Calculated properties

At the GAM level, ordered Hg0.25Zn0.75S0.25Te0.75 [P3m1] shows a volume of 30.6 Å³/atom.

According to DFT-HSE06, Ag2Ru5 [I4/mmm] has a volume of 14.4 Å³/atom.